At the r2SCAN+rVV10 level, I on Se's site in α-GeSe [Pnma] (remark: this charge state isn't settled) shows a nearest-neighbour I–Ge distance, charge state -1 of 2.76 Å and an I displacement from the ideal lattice site, charge state -1 of 0.09 Å.